{"formula": "Mn3Fe", "sg": "Pm-3m", "xc": "MEAM (force field)", "Debye temperature Θ_D from the average sound velocity [K]": 352.2}